When tetragonal Li6VBr4Cl4 [I4/mmm] is calculated with PBEsol (remark: doubtful: it includes the strain energy of another functional's geometry), the formation energy is -1.63 eV atom⁻¹. When tetragonal TaVRu2 [P4/mmm] is calculated with rSCAN (remark: doubtful: it includes the strain energy of another functional's geometry), the formation energy is -0.31 eV atom⁻¹.